According to r2SCAN+rVV10, single Na atom on freestanding pristine monolayer PtSe$_{2}$ in the 1T phase (remark: not checked against measurements) has a barrier to pass through the sheet from where it lands of 4.14 eV.

At the r2SCAN+rVV10 level, one Li atom on free-standing monolayer h-BN with a four-atom hole (one N and its three neighbours) whose 6 rim atoms are replaced by O (remark: not checked against measurements; the atom falls into the opening, which then holds it; leaving the opening costs more) shows a barrier to pass through the sheet from where it lands of 0.00 eV.

According to HSE06+rVV10 on r2SCAN+rVV10 geometries, one Rh atom on free-standing monolayer 1H-MoS2 with Nb in place of one Mo (remark: not checked against measurements; assumes that the spin changes freely) has a barrier to pass through the sheet from where it lands of 4.00 eV.

At the HSE06+rVV10 on r2SCAN+rVV10 geometries level, one Mo atom on free-standing monolayer 1T-HfS2 with two S vacancies, one in each face and as close as they can be (remark: not checked against measurements; assumes that the spin changes freely) shows a barrier to pass through the sheet from where it lands of 1.69 eV.

At the RPBE on r2SCAN+rVV10 geometries level, one Sb atom on a free-standing trigonal-prismatic (1H) WSe$_{2}$ monolayer missing one Se atom from its upper face (remark: not checked against measurements) shows a barrier to pass through the sheet from where it lands (from above) of 6.29 eV and a barrier to pass through the sheet from where it lands (from below) of 3.87 eV.

According to RPBE on r2SCAN+rVV10 geometries, single Al atom on freestanding pristine monolayer 1H-MoS$_{2}$ (remark: not checked against measurements) has a barrier to pass through the sheet from where it lands of 3.80 eV.

According to HSE06+rVV10 on r2SCAN+rVV10 geometries, one Co atom on free-standing monolayer 1H-WSe2 with two neighbouring Se vacancies in the upper face (remark: not checked against measurements; assumes that the spin changes freely) has a barrier to pass through the sheet from where it lands (from above) of 2.39 eV and a barrier to pass through the sheet from where it lands (from below) of 0.74 eV.

At the r2SCAN+rVV10 level, single K atom on freestanding pristine monolayer 1H-MoTe$_{2}$ (remark: not checked against measurements) shows a barrier to pass through the sheet from where it lands of 5.50 eV.

According to rev-vdW-DF2, one Fe atom on free-standing monolayer 1H-TaS2 with one S vacancy in the upper face (remark: not checked against measurements) has a barrier to pass through the sheet from where it lands (from above) of 1.52 eV and a barrier to pass through the sheet from where it lands (from below) of 1.78 eV.

At the rev-vdW-DF2 on r2SCAN+rVV10 geometries level, an isolated Mo adatom on free-standing 1H-phase monolayer MoS$_{2}$ with one S vacancy in the top surface, strained biaxially by +2% (tensile) (remark: not checked against measurements; the top is a crossing of two electronic states) shows a barrier to pass through the sheet from where it lands (from above) of 2.61 eV and a barrier to pass through the sheet from where it lands (from below) of 0.32 eV.

According to RPBE on r2SCAN+rVV10 geometries, one Y atom on free-standing monolayer h-BN with a six-atom hole (one ring) whose 6 rim atoms each carry one H (remark: not checked against measurements; assumes that the spin changes freely) has a barrier to pass through the sheet from where it lands of 0.61 eV.

According to r2SCAN+rVV10, one Sn atom on free-standing monolayer 1T-PtSe2 with one Pt vacancy (remark: not checked against measurements; may not be converged; the atom pulls one of the sheet's from its place; a trap on the path costs more to leave; from below, a trap on the path costs more to leave; assumes that the spin changes freely; leaving the opening costs more) has a barrier to pass through the sheet from where it lands (from above) of 1.06 eV and a barrier to pass through the sheet from where it lands (from below) of 1.15 eV.